Computed values

At the r2SCAN level, an O atom (bonded to 2 In and 2 Ga; 3.55 Å from the defect) at an O vacancy holding one H (charge +1; as H on metal; the missing O was bonded to 2 In, 1 Ga and 1 Zn; nearest metals Zn at 2.0 Å, In at 2.2 Å, In at 2.3 Å, Ga at 2.5 Å and In at 3.3 Å) in In-Ga-Zn oxide (amorphous, 1:2:1 metal atomic ratio) (remark: such values missed their lab check; a learned potential made the glass) shows a C_Q(¹⁷O) of 2.10 MHz and an EFG asymmetry parameter η of 0.78.
At the HSE06 on r2SCAN geometries level, an O atom (bonded to 3 In and 1 Ga; 3.74 Å from the defect) at interstitial H (charge -1; as H on metal; nearest metals Ga at 1.6 Å, Ga at 2.9 Å, In at 2.9 Å, In at 3.0 Å and Ga at 3.2 Å) in indium gallium oxide (amorphous, 3 In per 1 Ga) (remark: such values missed their lab check; a learned potential made the glass; usually not the lowest form at this charge; the sign means little, as η is near 1) shows a C_Q(¹⁷O) of -1.63 MHz.
At the LAK on r2SCAN geometries level, an O atom (bonded to 1 Ga and 3 Zn; 2.68 Å from the defect) at an O vacancy holding two H (charge 0; as two H on metals; the missing O was bonded to 2 Ga and 2 Zn; nearest metals Zn at 1.7 Å, Ga at 2.0 Å, Ga at 2.2 Å, Zn at 2.4 Å and Zn at 3.5 Å) in gallium zinc oxide (amorphous, 2 Ga per 1 Zn) (remark: such values missed their lab check; a learned potential made the glass) shows a C_Q(¹⁷O) of 1.69 MHz.
According to HSE06 on r2SCAN geometries, an O atom (bonded to 1 In and 3 Zn at 1.85 to 2.13 Å) in amorphous InGaZnO4 (cooled at 3 K/ps) (defect-free, quenched sample 6) (remark: such values missed their lab check; a learned potential made the glass; the sign means little, as η is near 1) has a C_Q(¹⁷O) of 2.69 MHz.
According to r2SCAN, an O atom (bonded to 1 Ga and 2 Zn; 3.82 Å from the defect) at an O vacancy (charge +2; the missing O was bonded to 2 Ga and 1 Zn; nearest metals Ga at 2.0 Å, Ga at 2.1 Å, Zn at 2.5 Å, Ga at 3.3 Å and Ga at 3.4 Å) in amorphous Ga-Zn oxide (Ga:Zn = 1:1) (remark: such values missed their lab check; a learned potential made the glass) has a C_Q(¹⁷O) of 4.84 MHz and an EFG asymmetry parameter η of 0.37.
According to LAK on r2SCAN geometries, an O atom (bonded to 4 Zn; 3.99 Å from the defect) at interstitial H (charge +1; as a hydroxyl; nearest metals Zn at 2.4 Å, Zn at 2.4 Å, Zn at 2.6 Å, Ga at 2.8 Å and Zn at 2.8 Å) in In-Ga-Zn oxide (amorphous, 1:3:6 metal atomic ratio) (remark: such values missed their lab check; a learned potential made the glass; includes a lasting rearrangement of the glass) has a C_Q(¹⁷O) of -2.28 MHz.
At the HSE06 on r2SCAN geometries level, an O atom (bonded to 2 In and 1 Zn at 1.96 to 2.13 Å) in indium zinc oxide (amorphous, 2 In per 1 Zn) (quenched sample no. 6, free of defects) (remark: such values missed their lab check; a learned potential made the glass) shows a C_Q(¹⁷O) of 3.28 MHz.
At the r2SCAN level, an O atom (bonded to 2 In and 2 Ga; 3.22 Å from the defect) at interstitial H (charge -1; as a hydroxyl; nearest metals Ga at 2.4 Å, In at 2.7 Å, In at 2.8 Å, Ga at 3.0 Å and Ga at 3.1 Å) in indium gallium oxide (amorphous, 1 In per 1 Ga) (remark: such values missed their lab check; a learned potential made the glass; it may ionize in a larger cell; metals trap two of the electrons, and in HSE06 such forms are almost never as stable as charge +1) shows a C_Q(¹⁷O) of 2.41 MHz and an EFG asymmetry parameter η of 0.55.
According to HSE06 on r2SCAN geometries, an O atom (bonded to 1 In and 3 Zn; 3.92 Å from the defect) at interstitial H (charge +1; as a hydroxyl; nearest metals In at 2.7 Å, Zn at 2.7 Å, Zn at 2.8 Å, In at 2.8 Å and In at 2.9 Å) in amorphous In-Ga-Zn oxide (In:Ga:Zn = 4:1:1) (remark: such values missed their lab check; a learned potential made the glass) has a C_Q(¹⁷O) of 3.67 MHz.
According to HSE06 on r2SCAN geometries, an O atom (bonded to 1 In, 1 Ga and 2 Zn; 2.60 Å from the defect) at interstitial H (charge +1; as a hydroxyl; nearest metals Ga at 2.4 Å, Zn at 2.6 Å, Zn at 2.7 Å, In at 2.7 Å and Ga at 3.0 Å) in amorphous In-Ga-Zn oxide (In:Ga:Zn = 2:1:3) (remark: such values missed their lab check; a learned potential made the glass; the sign means little, as η is near 1) has a C_Q(¹⁷O) of -1.96 MHz.
According to r2SCAN, an O atom (bonded to 2 In and 2 Zn; 3.31 Å from the defect) at interstitial H (charge -1; as a hydroxyl; nearest metals Zn at 2.3 Å, In at 2.4 Å, Zn at 2.5 Å, Zn at 2.6 Å and In at 3.1 Å) in indium zinc oxide (amorphous, 1 In per 2 Zn) (remark: such values missed their lab check; a learned potential made the glass; it may ionize in a larger cell; metals trap two of the electrons, and in HSE06 such forms are almost never as stable as charge +1; includes a lasting rearrangement of the glass) has a C_Q(¹⁷O) of 2.60 MHz and an EFG asymmetry parameter η of 0.73.
According to r2SCAN, an O atom (of a hydroxyl; neighbours Zn at 2.17 Å (which has 4 O), In at 2.20 Å (5 O), In at 2.34 Å (3 O); H at 1.009 Å; 1.01 Å from the defect) at interstitial H (charge -1; as a hydroxyl; nearest metals Zn at 2.2 Å, In at 2.4 Å, In at 2.5 Å, In at 2.7 Å and In at 3.1 Å) in indium zinc oxide (amorphous, 5 In per 1 Zn) (remark: such values missed their lab check; a learned potential made the glass; the structure isn't a minimum in HSE06; it may ionize in a larger cell; metals trap two of the electrons, and in HSE06 such forms are almost never as stable as charge +1; includes a lasting rearrangement of the glass) has a C_Q(¹⁷O) of -3.36 MHz and an EFG asymmetry parameter η of 0.82.
At the r2SCAN level, an O atom (bonded to 1 Ga and 2 Zn; 3.76 Å from the defect) at an O vacancy holding one H (charge +1; as H on metal; the missing O was bonded to 1 Ga and 2 Zn; nearest metals Ga at 1.7 Å, Zn at 1.9 Å, Zn at 3.3 Å, Zn at 3.3 Å and Ga at 3.3 Å) in gallium zinc oxide (amorphous, 1 Ga per 2 Zn) (remark: such values missed their lab check; a learned potential made the glass) shows a C_Q(¹⁷O) of 4.93 MHz and an EFG asymmetry parameter η of 0.89.
According to LAK on r2SCAN geometries, an O atom (bonded to 2 In and 1 Ga; to 2 In and 2 Ga without the defect; 3.49 Å from the defect) at an O vacancy (charge +2; the missing O was bonded to 1 In and 2 Ga; nearest metals Ga at 2.1 Å, In at 2.2 Å, Ga at 2.6 Å, Ga at 2.8 Å and In at 3.6 Å) in indium gallium oxide (amorphous, 2 In per 1 Ga) (remark: such values missed their lab check; a learned potential made the glass; includes a lasting rearrangement of the glass) has a C_Q(¹⁷O) of 5.01 MHz.
At the LAK on r2SCAN geometries level, an O atom (bonded to 3 Ga; 3.24 Å from the defect) at an O vacancy holding one H (charge +1; as H on metal; the missing O was bonded to 3 Ga; nearest metals Ga at 1.6 Å, Ga at 2.8 Å, Ga at 3.0 Å, Ga at 3.1 Å and Ga at 3.3 Å) in non-crystalline Ga$_{2}$O$_{3}$ (remark: such values missed their lab check; a learned potential made the glass) shows a C_Q(¹⁷O) of 6.62 MHz.
According to HSE06 on r2SCAN geometries, an O atom (neighbours Ga at 1.80 Å (which has 4 O), Ga at 1.87 Å (4 O), In at 2.13 Å (6 O); 2.96 Å from the defect) at an O vacancy holding one H (charge +1; as H on metal; the missing O was bonded to 1 Ga and 3 Zn; nearest metals Zn at 1.8 Å, Zn at 1.8 Å, Zn at 2.2 Å, Ga at 2.7 Å and Zn at 3.3 Å) in In-Ga-Zn oxide (amorphous, 1:1:2 metal atomic ratio) (remark: such values missed their lab check; a learned potential made the glass) has a C_Q(¹⁷O) of 5.74 MHz and an EFG asymmetry parameter η of 0.44.